formula	symmetry	system	functional	remark	result	observed
HfNi4P2	P42/mnm	-	DFT-PBE	-	a 6.911 Å; c lattice constant 3.561 Å	-
In2O6Sr3	I4/mmm, No. 139	+1.5% biaxial strain in the (001) plane	DFT (r2SCAN)	-	a 4.188 Å; c lattice constant 20.23 Å; density ρ 5.506 g/cm^3; nearest-neighbor distance averaged over all atoms 2.193 Å; minimum first-shell distance around O 2.061 Å; longest O bond length in the first coordination shell 2.128 Å	-
A15 V3Ge	Pm-3n	-	DFT (r2SCAN)	-	a 4.736 Å; density ρ 7.046 g/cm^3; nearest-neighbor distance averaged over all atoms 2.438 Å; minimum first-shell distance around Ge 2.648 Å; longest Ge bond length in the first coordination shell 2.648 Å	a = 4.769 Å (beta-W type (A15), X-ray diffraction)
CaIr2In7	I4/mmm	-	DFT (r2SCAN)	-	a 4.588 Å; c lattice constant 21.64 Å; density ρ 8.955 g/cm^3; nearest-neighbor distance averaged over all atoms 2.838 Å	-
AsPTa	P2/c, No. 13	-	DFT (r2SCAN)	-	a 7.660 Å; b 6.726 Å; c lattice constant 9.119 Å; density ρ 9.331 g/cm^3; nearest-neighbor distance averaged over all atoms 2.516 Å; conventional unit cell angle β 119.6 deg	-
Pt5SbSn	P4/mmm, No. 123	at 12 GPa	DFT (r2SCAN)	-	a 3.939 Å; c lattice constant 7.544 Å; density ρ 17.25 g/cm^3; nearest-neighbor distance averaged over all atoms 2.683 Å; minimum first-shell distance around Sn 2.785 Å; longest Sn bond length in the first coordination shell 2.815 Å	-
Al5InP2Sb4	Cm, No. 8	-	DFT (r2SCAN)	-	a 18.52 Å; b 4.241 Å; c lattice constant 8.519 Å; density ρ 4.077 g/cm^3; nearest-neighbor distance averaged over all atoms 2.521 Å; conventional unit cell angle β 103.6 deg	-
CoSiTi	P-62m, No. 189	-	DFT (r2SCAN)	-	a 5.974 Å; c lattice constant 3.704 Å; density ρ 5.869 g/cm^3; nearest-neighbor distance averaged over all atoms 2.399 Å; minimum first-shell distance around Ti 2.560 Å; longest Ti bond length in the first coordination shell 3.060 Å	-
Co2Cu2Ni	P-1, No. 2	-	DFT-PBEsol	-	a 3.491 Å; b 4.262 Å; c lattice constant 4.332 Å; density ρ 9.367 g/cm^3; nearest-neighbor distance averaged over all atoms 2.426 Å	-
L1₁-ordered CuPt	-	-	DFT (r2SCAN)	-	a 2.715 Å; c lattice constant 12.82 Å; density ρ 15.74 g/cm^3; nearest-neighbor distance averaged over all atoms 2.650 Å	a = 2.7, c = 12.9 Å (L1_1 (rhombohedral, ordered)); CuPt (hongshiite, R-3m): density = 15.63 g/cm³
Co4PtRh3	R3m	at 5 GPa	DFT (r2SCAN)	-	a 2.624 Å; c lattice constant 50.36 Å; density ρ 12.27 g/cm^3; nearest-neighbor distance averaged over all atoms 2.505 Å; minimum first-shell distance around Pt 2.624 Å; longest Pt bond length in the first coordination shell 2.814 Å	-
Cr2IrO8Sb	Cmmm, No. 65	-1.5% uniaxial strain along [001]	DFT (r2SCAN)	doubtful	a 6.393 Å; b 6.488 Å; c lattice constant 6.049 Å; density ρ 7.227 g/cm^3; nearest-neighbor distance averaged over all atoms 1.955 Å; minimum first-shell distance around Cr 1.945 Å	-